Computed values

Task: estimate the PBEsol+DMFT result for NiSbSe4 in C2/m (at 1 GPa).
Answer: maximum dynamically screened moment of a d shell in the paramagnetic state 0.209 Bohr magnetons, largest instantaneous d-shell magnetic moment 1.103 Bohr magnetons and mass enhancement m*/m 1.180

Q: What does PBEsol+DMFT give for FeTiAs in P-62m?
A: The maximum dynamically screened moment of a d shell in the paramagnetic state is 1.528 Bohr magnetons, the largest instantaneous d-shell magnetic moment is 2.188 Bohr magnetons and the mass enhancement m*/m is 3.374.

Task: estimate the PBEsol+DMFT result for MoRuIrO6 in P-3m1 (at 2 GPa).
Answer: maximum dynamically screened moment of a d shell in the paramagnetic state 1.846 Bohr magnetons and largest instantaneous d-shell magnetic moment 2.178 Bohr magnetons

Q: What does PBEsol+DMFT give for BaSrLaRuO6 in F-43m (remark: not the ground state)?
A: The maximum dynamically screened moment of a d shell in the paramagnetic state is 2.395 Bohr magnetons and the largest instantaneous d-shell magnetic moment is 2.707 Bohr magnetons.

Task: estimate the PBEsol+DMFT result for ordered Ta0.5Nb0.5Mo in Pmmm (-1% biaxial strain in the (010) plane).
Answer: maximum dynamically screened moment of a d shell in the paramagnetic state 0.058 Bohr magnetons, largest instantaneous d-shell magnetic moment 1.753 Bohr magnetons and mass enhancement m*/m 1.070

Q: What does PBEsol+DMFT give for Cu2CoGaSe4 in I-42m?
A: The maximum dynamically screened moment of a d shell in the paramagnetic state is 1.724 Bohr magnetons and the largest instantaneous d-shell magnetic moment is 2.021 Bohr magnetons.

Q: What does PBEsol+DMFT give for AuAgCo2In2 in P3m1?
A: The maximum dynamically screened moment of a d shell in the paramagnetic state is 1.233 Bohr magnetons, the largest instantaneous d-shell magnetic moment is 1.691 Bohr magnetons and the mass enhancement m*/m is 3.334.

Q: What does PBEsol+DMFT give for FeCo2B in Pnma (+2.4% biaxial strain in the (010) plane, other dimensions held)?
A: The maximum dynamically screened moment of a d shell in the paramagnetic state is 2.117 Bohr magnetons and the largest instantaneous d-shell magnetic moment is 2.518 Bohr magnetons.

Task: estimate the PBEsol+DMFT result for V3Te4 in C2/m (+4.5% shear strain between [100] and [010]).
Answer: maximum dynamically screened moment of a d shell in the paramagnetic state 2.345 Bohr magnetons and largest instantaneous d-shell magnetic moment 2.767 Bohr magnetons

Q: What does PBEsol+DMFT give for Ta3Ni in Pm-3n (on the lattice of Ta3Ru)?
A: The maximum dynamically screened moment of a d shell in the paramagnetic state is 0.061 Bohr magnetons, the largest instantaneous d-shell magnetic moment is 1.093 Bohr magnetons and the mass enhancement m*/m is 1.080.

Q: What does PBEsol+DMFT give for CuAu-I-type PtMn?
A: The maximum dynamically screened moment of a d shell in the paramagnetic state is 3.753 Bohr magnetons and the largest instantaneous d-shell magnetic moment is 3.885 Bohr magnetons.

Task: estimate the PBEsol+DMFT result for vanadium(III) sulfide in R-3c.
Answer: maximum dynamically screened moment of a d shell in the paramagnetic state 0.636 Bohr magnetons, largest instantaneous d-shell magnetic moment 1.943 Bohr magnetons and mass enhancement m*/m 1.795